First-principles data

crystal  system  method  remark  result
amorphous In-Ga-Zn oxide (In:Ga:Zn = 3:2:1)  metal atom (of those within 4 Å) whose 1s level changes most at interstitial H (charge +1)  HSE06 on r2SCAN geometries  such values missed their lab check, which had only other elements; a learned potential made the glass; some sites include a lasting rearrangement of the glass  ¹¹⁵In C_Q magnitude (mean of 12 In sites) 269 MHz; ¹¹⁵In nuclear quadrupole coupling constant C_Q (absolute value, minimum over 12 indium sites) 112 MHz; magnitude of the ¹¹⁵In NQCC C_Q, highest of 12 In-occupied sites 431 MHz; 1σ dispersion in the magnitude of C_Q (e²qQ/h) for ¹¹⁵In over 12 indium sites 100 MHz
indium zinc oxide (amorphous, 1 In per 2 Zn)  metal atom (of those within 4 Å) whose 1s level changes most at interstitial H (charge +1)  LAK on r2SCAN geometries  such values missed their lab check, which had only other elements; a learned potential made the glass; some sites include a lasting rearrangement of the glass  ¹¹⁵In C_Q magnitude (mean of 6 In sites) 204 MHz; ¹¹⁵In nuclear quadrupole coupling constant C_Q (absolute value, minimum over 6 indium sites) 119 MHz; magnitude of the ¹¹⁵In NQCC C_Q, highest of 6 In-occupied sites 285 MHz; 1σ dispersion in the magnitude of C_Q (e²qQ/h) for ¹¹⁵In over 6 indium sites 69 MHz
a-InGaZnO (In:Ga:Zn = 2:3:1)  nearest metal to an H on metal at an O vacancy holding two H (charge 0)  r2SCAN  such values missed their lab check, which had only other elements; a learned potential made the glass; some sites include a lasting rearrangement of the glass  ¹¹⁵In C_Q magnitude (mean of 5 In sites) 236 MHz; ¹¹⁵In nuclear quadrupole coupling constant C_Q (absolute value, minimum over 5 indium sites) 136 MHz; magnitude of the ¹¹⁵In NQCC C_Q, highest of 5 In-occupied sites 309 MHz; 1σ dispersion in the magnitude of C_Q (e²qQ/h) for ¹¹⁵In over 5 indium sites 66 MHz
amorphous In-Ga-Zn oxide (In:Ga:Zn = 2:1:1)  metal with a share of the trapped electrons at an O vacancy (charge 0)  HSE06 on r2SCAN geometries  such values missed their lab check, which had only other elements; a learned potential made the glass; some sites may ionize in a larger cell; some sites include a lasting rearrangement of the glass  ¹¹⁵In C_Q magnitude (mean of 35 In sites) 252 MHz; ¹¹⁵In nuclear quadrupole coupling constant C_Q (absolute value, minimum over 35 indium sites) 136 MHz; magnitude of the ¹¹⁵In NQCC C_Q, highest of 35 In-occupied sites 433 MHz; 1σ dispersion in the magnitude of C_Q (e²qQ/h) for ¹¹⁵In over 35 indium sites 81 MHz; 20-site mean of the magnitude of C_Q = eQV_zz/h for In-115 bound to 4 O 253 MHz
indium gallium oxide (amorphous, 3 In per 1 Ga)  nearest metal to an H on metal at an O vacancy holding two H (charge 0)  HSE06 on r2SCAN geometries  such values missed their lab check, which had only other elements; a learned potential made the glass  ¹¹⁵In C_Q magnitude (mean of 7 In sites) 190 MHz; ¹¹⁵In nuclear quadrupole coupling constant C_Q (absolute value, minimum over 7 indium sites) 80 MHz; magnitude of the ¹¹⁵In NQCC C_Q, highest of 7 In-occupied sites 249 MHz; 1σ dispersion in the magnitude of C_Q (e²qQ/h) for ¹¹⁵In over 7 indium sites 59 MHz
a-InGaZnO (In:Ga:Zn = 5:1:3)  metal atom (of those within 4 Å) whose 1s level changes most at interstitial H (charge +1)  HSE06 on r2SCAN geometries  such values missed their lab check, which had only other elements; a learned potential made the glass; some sites aren't minima in HSE06; some sites include a lasting rearrangement of the glass  ¹¹⁵In C_Q magnitude (mean of 14 In sites) 233 MHz; ¹¹⁵In nuclear quadrupole coupling constant C_Q (absolute value, minimum over 14 indium sites) 81 MHz; magnitude of the ¹¹⁵In NQCC C_Q, highest of 14 In-occupied sites 379 MHz; 1σ dispersion in the magnitude of C_Q (e²qQ/h) for ¹¹⁵In over 14 indium sites 82 MHz; 9-site mean of the magnitude of C_Q = eQV_zz/h for In-115 bound to 5 O 276 MHz; 5-site mean of the magnitude of C_Q = eQV_zz/h for In-115 bound to 6 O 156 MHz
a-InGaZnO (In:Ga:Zn = 1:2:1)  metal atom (of those within 4 Å) whose 1s level changes most at interstitial H (charge +1)  r2SCAN  such values missed their lab check, which had only other elements; a learned potential made the glass; some sites include a lasting rearrangement of the glass  ¹¹⁵In C_Q magnitude (mean of 10 In sites) 240 MHz; ¹¹⁵In nuclear quadrupole coupling constant C_Q (absolute value, minimum over 10 indium sites) 147 MHz; magnitude of the ¹¹⁵In NQCC C_Q, highest of 10 In-occupied sites 402 MHz; 1σ dispersion in the magnitude of C_Q (e²qQ/h) for ¹¹⁵In over 10 indium sites 74 MHz; 4-site mean of the magnitude of C_Q = eQV_zz/h for In-115 bound to 5 O 253 MHz; 5-site mean of the magnitude of C_Q = eQV_zz/h for In-115 bound to 6 O 239 MHz